DFT results

CuAlSTe (Ama2) by PBEsol -> theoretical Eg 0.00 eV
BaIr8P4 (I4/m), (110) surface, 14.6 Å film by r2SCAN -> WF 5.19 eV
TaTi2SiC4 (P3m1), substitutional B on the C site (B_C) (next to 3 Si and 1 Ta), on 1 of 16 sublattice sites by r2SCAN -> a 3.321 Å, unit-cell edge length c 10.74 Å, average nearest-neighbor distance at the 4-coordinate dopant site 2.076 Å, atomic volume change ΔΩ/Ω0 0.993 %
BaSrCu2Si2(11-20) (P-3m1), 8.2 Å slab by HSE06 -> theoretical Eg 0.00 eV
BaLaAu4 (I-4m2), substitutional Cu on the Au site (Cu_Au) (site 1 of 2), on 1 of 20 sublattice sites by r2SCAN -> substitution energy E_sub 0.80 eV
In5GaSb6(1 0 0) (C2), 20.5 Å slab by r2SCAN+D4 -> electron affinity (EA) 4.08 eV
Co2Fe2PdPtNi2 (P2/m) by PBEsol+DMFT -> largest local d moment surviving at long times in the paramagnet 2.516 Bohr magnetons, largest instantaneous d-electron local moment 2.751 Bohr magnetons
Sr2GeN2 (Cmce), (110) surface, 4.8 Å film by PBEsol -> VBM depth below vacuum 2.84 eV